| compound | symmetry | system | method | remark | result |
|---|---|---|---|---|---|
| sinoite (disilicon dinitride oxide) | - | vanadium-on-Si substitution, charge +1, atom: O with 1 Si at 1.65 Å and 1 V at 1.73 Å, 1.7 Å from the defect | HSE06 ΔSCF on r²SCAN geometries | such values missed their lab check | O 1s binding energy shift with respect to the pristine bulk 0.39 eV |
| amorphous InGaZnO4 of low density (5.53 g/cm³) | - | O atom (neighbours Ga at 1.82 Å (which has 4 O), In at 2.13 Å (3 O), In at 2.20 Å (6 O); 2.95 Å from the defect) at an O vacancy with one H 2.7 Å away (charge -1; as H on metal; the missing O was bonded to 2 In and 1 Zn; the metals nearest to the vacant site are Zn at 1.7 Å, In at 1.7 Å, In at 2.3 Å, Zn at 3.2 Å and In at 3.3 Å) | HSE06 ΔSCF on r²SCAN geometries | not checked against measurements; a learned potential made the glass; metals trap two of the electrons, and in HSE06 such forms are almost never as stable as charge +1; without the cell's charged background, about 0.2 eV higher per unit of positive charge | O 1s BE shift vs. mean O BE of the defect-free film -0.36 eV |
| amorphous In-Ga-Zn-O (In:Ga:Zn = 4:2:3) | - | O atom (of those within 4 Å) whose 1s level changes most at an O vacancy holding two H (charge 0) | r²SCAN ΔSCF | not checked against measurements; a learned potential made the glass | avg. ΔBE(O 1s) (6 sites, vs. mean O BE of the defect-free film) -0.45 eV; XPS binding-energy shift of O 1s from the oxygen average in the defect-free film (lowest value among 6 sites) -0.73 eV; O 1s BE shift vs. the defect-free film's O mean (highest of 6 sites) 0.05 eV; O 1s XPS BE shift variability between sites (1 SD, n = 6) 0.31 eV |
| zinc-blende GaP | F-43m | Mg on Ga's site next to O on P's site, charge -2, atom: O with 2 Ga at 1.90 Å and 1 Mg at 1.98 Å, part of the defect | r²SCAN ΔSCF | such values missed their lab check; one k-point can split like atoms by about 0.3 eV | O 1s core-level binding energy shift relative to substitutional O on the P site in charge state +1 -1.72 eV; O 1s BE shift due to initial-state effects, relative to the O-on-P defect at q = +1 -2.07 eV; final-state screening term in ΔE_B(O 1s) relative to O_P(q = +1) 0.35 eV |
| fluorinated wurtzite ZnO(10-10) (F coverage 11.9 nm⁻²) | - | O atom (bonded to C, and to Zn of the surface; accepting an H bond from O) of intact adsorbed acetylacetone (enol), coverage 0.75 per nm² | HSE06 ΔSCF on r²SCAN+rVV10 geometries | not checked against measurements; the surface is metastable, as it has a lower form; at best metastable, as a reacted form is lower; a bond of the surface opens | core-level shift (CLS) of O 1s with respect to O bound to C in the free acetylacetone molecule 1.73 eV |
| SiO2 (nitrided) on SiC (4H polytype, polar planes) | - | O atom (bonded to 2 Si at 1.64 to 1.65 Å with an angle of 133°; 1.5 Å from the defect's centre; 0.9 Å into the amorphous SiO2 from the interface at the Si face (0001) of 4H-SiC) at an O vacancy with added H (charge -1; 1.6 Å into the amorphous SiO2 from the interface at the Si face (0001) of 4H-SiC) in a stack | HSE06 ΔSCF | atoms' shifts narrowly missed their lab check; one small model of the interface; a lower structure may be missing | O 1s BE shift vs. the same atom without the defect -0.67 eV |
| α-quartz SiO2(10-10) carrying 7.6 nm⁻² of vicinal silanols | - | O atom (bonded to O and Si of the surface) of adsorbed atomic O, coverage 0.76 per nm² | PBEsol ΔSCF on r²SCAN+rVV10 geometries | not checked against measurements; at best metastable, as a reacted form is lower; a bond of the surface opens; less sure, as electrons probably drifted into a level that the hole pulls down | O 1s XPS peak shift in binding energy, referenced to O with 2 bonded H neighbours in H2O vapour -0.74 eV |
| amorphous In-Ga-Zn-O (In:Ga:Zn = 1:1:4) | - | O atom (neighbours Zn at 1.84 Å (which has 3 O), Zn at 1.96 Å (5 O), In at 2.13 Å (5 O)), defect-free, quenched sample 5 | r²SCAN ΔSCF | not checked against measurements; a learned potential made the glass | O 1s BE shift vs. mean O BE of the defect-free film -0.22 eV |
| HfO2/SiO2 on Si0.75Ge0.25(001) strained to Si | - | O atom (bonded to 2 Si at 1.64 to 1.65 Å with an angle of 137°; 2.6 Å from the defect's centre; 0.2 Å into the Si0.75Ge0.25 from the Si0.75Ge0.25/SiO2 interface at the channel's lower face) at interstitial H (charge +1; 1.4 Å into the amorphous SiO2 from the Si0.75Ge0.25/SiO2 interface at the channel's lower face) in a stack | HSE06 ΔSCF | atoms' shifts narrowly missed their lab check; one small model of the interface; the alloy is an ordered stand-in; not converged with the cell's size; includes this model's interface dipole | O 1s core-electron binding energy (CEBE) minus its mean inside the amorphous SiO2 on the channel's top face without the defect -0.89 eV |
| amorphous In-Ga-Zn oxide (In:Ga:Zn = 2:1:2) | - | O atom (neighbours Ga at 1.80 Å (which has 4 O), Ga at 1.89 Å (3 O), Zn at 1.95 Å (5 O); 3.0 Å from the defect) at an O vacancy with one H 3.2 Å away (charge -1; as H on metal; the missing O was bonded to 1 In, 1 Ga and 2 Zn; the metals nearest to the vacant site are Ga at 1.5 Å, In at 1.9 Å, Zn at 2.2 Å, In at 3.0 Å and In at 3.6 Å) | HSE06 ΔSCF on r²SCAN geometries | not checked against measurements; a learned potential made the glass; metals trap two of the electrons, and in HSE06 such forms are almost never as stable as charge +1; without the cell's charged background, about 0.2 eV higher per unit of positive charge | O 1s BE shift vs. mean O BE of the defect-free film -0.12 eV |
| amorphous indium gallium oxide with an atomic In:Ga ratio of 1:5 | - | O atom (neighbours Ga at 1.92 Å (which has 5 O), In at 2.05 Å (6 O), In at 2.08 Å (6 O); H at 2.19 Å; 2.19 Å from the defect) at interstitial H (charge -1; as H on metal; nearest metals Ga at 1.5 Å, In at 2.3 Å, Ga at 2.3 Å, Ga at 3.5 Å and Ga at 3.5 Å) | r²SCAN ΔSCF | not checked against measurements; a learned potential made the glass; usually not the lowest form at this charge; includes a lasting rearrangement of the glass; without the cell's charged background, about 0.2 eV higher per unit of positive charge | O 1s BE shift vs. mean O BE of the defect-free film -0.65 eV |
| clean hexagonal La2O3(0001) | - | surface O atom (bonded to O and 4 La; 2.1 Å below the adsorbate-free surface's top heavy atom) beside reacted SF6 (split into F4S (on La) and 2 × F (on La)), coverage 0.83 per nm² | r²SCAN ΔSCF on r²SCAN+rVV10 geometries | its lab check passed, but had no case like this; the substrate's O line converged slowly; other products may be lower; a little less sure, as it converged slowly | binding energy offset of the oxygen 1s photoemission peak from the substrate's own peak 3.03 eV; O 1s final-state shift vs. the substrate line 0.35 eV |